GGA-PBEsol gives tetragonal InCuBr4 (I-4, No. 82) (remark: doubtful) a hole mass (harmonic mean over directions) of 1.567 m_e.
r²SCAN+rVV10+SOC gives BaBi2S4 (R-3m) a hole mass (harmonic mean over directions) of 0.561 m_e.
r²SCAN+D3(BJ) predicts that monoclinic calcium pyroantimonate (Ca2Sb2O7) (C2/m, No. 12) (remark: doubtful) has a hole mass (harmonic mean over directions) of 2.388 m_e.
MS-PBEl gives SrZrP2O8 (P-3m1) a hole mass (harmonic mean over directions) of 2.255 m_e.
PBEsol+D3(BJ) gives rhombohedral Zn3PbSe4 (R3m, No. 160) a hole mass (harmonic mean over directions) of 0.533 m_e.
LMBJ gives trigonal ZnCd3Te4 (P3m1, No. 156) a hole mass (harmonic mean over directions) of 0.372 m_e.
GGA-PBEsol predicts that trigonal Mg2Cd2SSe3 (P3m1, No. 156) has a hole mass (harmonic mean over directions) of 0.385 m_e, a shear modulus (Hill average) of 15.27 GPa, a Young's modulus (Hill average) of 41.74 GPa, an elastic constant C11 of 74.12 GPa and an elastic constant C12 of 44.87 GPa.
r2SCAN meta-GGA gives rhombohedral Ga4InAs5 (R3m, No. 160) a hole mass (harmonic mean over directions) of 0.112 m_e.
vdW-DF predicts that orthorhombic InScY2N4 (Cmmm, No. 65) has a hole mass (harmonic mean over directions) of 0.372 m_e.
LDA+U predicts that Cu2MnTiS2Se2 (Fmm2) (remark: not the ground state) has a hole mass (harmonic mean over directions) of 1.034 m_e and a largest spin moment on one atom of 4.475 μB.
vdW-DF3-opt1 gives orthorhombic SnGeSTe (Pmn2_1, No. 31) a hole mass (harmonic mean over directions) of 0.234 m_e.
r2SCAN meta-GGA gives orthorhombic NaCs5H4F2 (Cmmm, No. 65) a hole mass (harmonic mean over directions) of 0.934 m_e and a highest zone-centre vibration of the computed cell of 720.8 cm⁻¹.
TASK predicts that trigonal Mo2InTlO8 (P-3m1, No. 164) (remark: doubtful) has a hole mass (harmonic mean over directions) of 3.006 m_e.
DFT-LDA predicts that triclinic Au4Se4Br3Cl (P1, No. 1) has a hole mass (harmonic mean over directions) of 1.246 m_e.
DFT-LDA predicts that rhombohedral Al3In2As3P2 (R3m, No. 160) has a hole mass (harmonic mean over directions) of 0.190 m_e.
DFT-LDA gives tetragonal SnCdNaKS4 (I-4, No. 82) a hole mass (harmonic mean over directions) of 0.786 m_e.
HISS predicts that cubic MoLiNa2F6 (Fm-3m, No. 225) (remark: doubtful) has a hole mass (harmonic mean over directions) of 5.104 m_e.
r2SCAN meta-GGA predicts that trigonal Ti3HfSi2C6 (P3m1, No. 156) has a hole mass (harmonic mean over directions) of 1.710 m_e.
PBEsol+D3(BJ) predicts that AgSbO2 (C2/c) has a hole mass (harmonic mean over directions) of 1.273 m_e.
MVS predicts that trigonal Al2InP2As (P3m1, No. 156) has a hole mass (harmonic mean over directions) of 0.339 m_e.
mBEEF gives CuGeNO (Pmc21) (remark: doubtful) a hole mass (harmonic mean over directions) of 1.150 m_e.
DFT-LDA predicts that monoclinic Ga2Se5 (C2/m, No. 12) has a hole mass (harmonic mean over directions) of 0.679 m_e.
r2SCAN meta-GGA gives cubic ScBa2AsO6 (Fm-3m, No. 225) (remark: doubtful) a hole mass (harmonic mean over directions) of 1.305 m_e.
GGA-PBEsol predicts that tetragonal Al2CaSe4 (I422, No. 97) (remark: doubtful) has a hole mass (harmonic mean over directions) of 0.614 m_e.